We ran r²SCAN on the Ni–N complex (Ni_i–N_Si) in Si-I (total spin moment of 0 μB in the +1 charge state and 1 μB in the 0 charge state, with a metastable structure in the 0 charge state) (remark: other motions may carry the capture; such barriers missed their lab check, and real ones can be far lower) and found that its Marcus electron-capture barrier, q = +1 is 0.23 eV. When Cu substituting for Si (Cu_Si) in zinc-blende Si0.5Ge0.5 [F-43m, #216] (chemically ordered alloy, total spin moment of 1 μ_B in the 0 charge state and 0 μ_B in the -1 charge state) is calculated with r²SCAN (remark: the spin is unsure; other motions may carry the capture; the carrier changes its orbital on the way; such barriers missed their lab check, and real ones can be far lower), the Marcus electron-capture barrier, q = 0 is 1.90 eV. We ran HSE06 on Ge on Si's site next to a vacancy of O in α-quartz SiO2 [P3221] (net spin 0 μB at charge +2 and 1 μB at charge +1) (remark: one charge is never the lowest (negative U); an unsure charge correction; other motions may carry the capture; the carrier changes its orbital on the way; one vibration describes it poorly; such barriers missed their lab check, and real ones can be far lower) and found that its Marcus electron-capture barrier, q = +2 is 0.83 eV. When F on O's site next to a vacancy of Ga in β-Ga2O3 [C2/m] (on the Ga site with 4 O neighbours at a mean 1.84 Å and the O site with 3 Ga neighbours at a mean 1.91 Å, net spin 3 μB at charge +1 and 2 μB at charge 0, in a metastable form at charge 0) is calculated with DD-r²SCAN (remark: the spin is unsure; such barriers missed their lab check, and real ones can be far lower), the Marcus electron-capture barrier, q = +1 is 0.87 eV.